crystal, functional, remark, result
Pd(111) on ZnO(10−10) (wurtzite structure), r²SCAN+rVV10, -, metal–substrate distance 2.10 Å
CoIr in contact with a-HfO2, r²SCAN, a learned potential made the glass, metal work function after separation from the dielectric 4.80 eV; unrelaxed work of separation 2.29 J/m²
Fddd RuAl2(001) on P-3m1 La2O3(0001), r²SCAN+rVV10 with HSE06 band edges, -, band offset VBM(film) − VBM(substrate) 3.55 eV; band offset CBM(film) − CBM(substrate) -1.14 eV
"Ga0.3125Al0.6875N/Ga0.125Al0.875N heterostructure, coherently strained to (0001)-oriented GaN", HSE06 + SOC, this method failed a lab check: barrier for holes, band offset VBM(first layer) − VBM(second layer) 0.0560 eV